Simulation summary

CaNiRuAs2 (I-4m2); r²SCAN; density of states at the Fermi level 0.58 per eV per atom
C18H12CoN2S2 (P21/c); r2SCAN+rVV10; number of electrons in occupied 2p states per N atom 3.3; centroid of the occupied N 2p PDOS (E_VBM = 0) -5.71 eV; number of electrons in occupied 1s states per H atom 0.6; centroid of the occupied H 1s PDOS (E_VBM = 0) -7.12 eV; number of electrons in occupied 3d states per Co atom 7.4; centroid of the occupied Co 3d PDOS (E_VBM = 0) -2.39 eV
Cs2PbICl3 (I4mm); r2SCAN+rVV10; volume 41.0 Å^3/atom
K4Ac3PaS8 (R-3m); r2SCAN+rVV10; Pa spin moment magnitude (with SOC) 1.16 μB
LaSn (Cmcm); r²SCAN; avg. Bader vol. (La) 26.7 Å³; avg. Bader vol. (Sn) 37.8 Å³
LiAgCoCl6 (C2/c); r2SCAN+U; calculated band gap 0.00 eV
CoCrF6 (P-1); r2SCAN+U; 11 component of the elastic stiffness tensor in Voigt notation 86.2 GPa; 12 component of the elastic stiffness tensor in Voigt notation -8.2 GPa; 13 component of the elastic stiffness tensor in Voigt notation 38.5 GPa; 22 component of the elastic stiffness tensor in Voigt notation 85.3 GPa; 23 component of the elastic stiffness tensor in Voigt notation 42.0 GPa; 33 component of the elastic stiffness tensor in Voigt notation 134 GPa
ordered K0.5Li0.5AgI2 (I222); r2SCAN+rVV10; principal EFG component V_zz at the K site -0.136 ×10²¹ V/m²; asymmetry parameter of the electric field gradient at K 0.87; K quadrupolar coupling magnitude 0.198 MHz; maximum potassium nuclear quadrupole resonance (NQR) frequency 0.111 MHz; principal EFG component V_zz at the Li site 0.033 ×10²¹ V/m²; asymmetry parameter of the electric field gradient at Li 0.20